DFT results

When the etch step ClF3(g) → ClF2 (near the surface, with no covalent bond to it) + F (on 1 C), where the ClF2 is held as an anion (ClF3 breaking its Cl-F bond) on free sheet of graphene (1.30 nm² cell) is calculated with r²SCAN+rVV10, the fluorine-chlorine distance in the transition-state geometry, for the bond that breaks is 2.53 Å and the lower bound on the barrier's imaginary frequency along the reaction coordinate at the transition state is 383 cm^-1.